Q: What does MACE-MPA-0 (machine-learned potential) give for MgLaNi2Sn2 in P-3m1?
A: The G_H is 38.81 GPa, the isotropic Young's modulus in the Voigt–Reuss–Hill (VRH) scheme is 99.23 GPa, the elastic constant C11 is 136.8 GPa, the elastic constant C12 is 42.97 GPa, the elastic constant C13 is 51.48 GPa and the elastic constant C33 is 108.1 GPa.

Q: What does rVV10 give for C₁₈H₁₀Te₄ in #2?
A: The G_H is 8.04 GPa, the isotropic Young's modulus in the Voigt–Reuss–Hill (VRH) scheme is 20.95 GPa and the Poisson's ratio from the Hill-averaged bulk and shear moduli is 0.303.

Task: estimate the PET-MAD-S 1.6 (machine-learned potential) result for In₃AlP₂Sb₂ in #38.
Answer: G_H 26.27 GPa, isotropic Young's modulus in the Voigt–Reuss–Hill (VRH) scheme 67.93 GPa, highest zone-center phonon frequency of the computed cell 347.4 cm⁻¹, configurational energy (Fmm2 ordering taken as zero) 4.695 meV atom⁻¹, Poisson's ratio from the Hill-averaged bulk and shear moduli 0.293 and calculated Vickers hardness (empirical relation) 3.967 GPa

Q: What does MACE-MPA-0 (machine-learned potential) give for LaAlO₃ in #11?
A: The G_H is 54.88 GPa, the isotropic Young's modulus in the Voigt–Reuss–Hill (VRH) scheme is 141.8 GPa, the Poisson's ratio from the Hill-averaged bulk and shear moduli is 0.292, the aggregate compressional wave velocity V_P is 6.152 km s⁻¹, the shear sound speed (polycrystalline) is 3.332 km s⁻¹ and the Θ_D (elastic) is 455.3 K.

Task: estimate the PET-MAD-S 1.6 (machine-learned potential) result for NaTaF₆ in #132.
Answer: G_H 4.30 GPa, isotropic Young's modulus in the Voigt–Reuss–Hill (VRH) scheme 12.35 GPa, elastic constant C11 56.71 GPa, elastic constant C12 26.05 GPa, elastic constant C13 19.98 GPa and elastic constant C33 46.91 GPa

Q: What does SevenNet-0 (machine-learned potential) give for CrCoF6 in R-3?
A: The G_H is 25.46 GPa, the isotropic Young's modulus in the Voigt–Reuss–Hill (VRH) scheme is 52.27 GPa, the elastic constant C11 is 46.18 GPa, the elastic constant C12 is -12.48 GPa, the elastic constant C13 is 11.88 GPa and the elastic constant C33 is 68.05 GPa.

Q: What does PET-MAD-S 1.6 (machine-learned potential) give for Ag₃TiF₇ in #160?
A: The G_H is 18.02 GPa, the isotropic Young's modulus in the Voigt–Reuss–Hill (VRH) scheme is 49.56 GPa, the elastic constant C11 is 89.11 GPa, the elastic constant C12 is 48.72 GPa, the elastic constant C13 is 54.81 GPa and the elastic constant C33 is 102.3 GPa.

Q: What does MACE-MPA-0 (machine-learned potential) give for MnNi2In3 in P4/mmm?
A: The G_H is 29.03 GPa, the isotropic Young's modulus in the Voigt–Reuss–Hill (VRH) scheme is 78.95 GPa, the elastic constant C11 is 110.7 GPa, the elastic constant C12 is 84.16 GPa, the elastic constant C13 is 86.93 GPa and the elastic constant C33 is 106.5 GPa.

Task: estimate the GFN1-xTB (tight binding) result for Nb8Cd in I4/mmm.
Answer: G_H 32.03 GPa, isotropic Young's modulus in the Voigt–Reuss–Hill (VRH) scheme 85.17 GPa, elastic constant C11 106.5 GPa, elastic constant C12 70.72 GPa, elastic constant C13 69.11 GPa and elastic constant C33 118.8 GPa

Task: estimate the SevenNet-l3i5 (machine-learned potential) result for In₃Ga₄P₄As₃ in #160.
Answer: G_H 32.38 GPa, isotropic Young's modulus in the Voigt–Reuss–Hill (VRH) scheme 81.85 GPa, elastic constant C11 103.8 GPa, elastic constant C12 35.75 GPa, elastic constant C13 32.26 GPa and elastic constant C33 112.5 GPa

Task: estimate the PET-OMat-S+D3(BJ) (machine-learned potential) result for HfZr3S3Se5 in Cm.
Answer: G_H 27.62 GPa, isotropic Young's modulus in the Voigt–Reuss–Hill (VRH) scheme 67.25 GPa and Poisson's ratio from the Hill-averaged bulk and shear moduli 0.217

Q: What does PET-OMat-S (machine-learned potential) give for MgRh₄ZnGa₂ in #119?
A: The G_H is 81.02 GPa, the isotropic Young's modulus in the Voigt–Reuss–Hill (VRH) scheme is 208.1 GPa, the highest zone-center phonon frequency of the computed cell is 314.3 cm⁻¹, the relative energy taking the P4/mmm atomic ordering with 100% unlike-species pairs as zero is 9.759 meV atom⁻¹, the Poisson's ratio from the Hill-averaged bulk and shear moduli is 0.284 and the aggregate compressional wave velocity V_P is 5.340 km s⁻¹.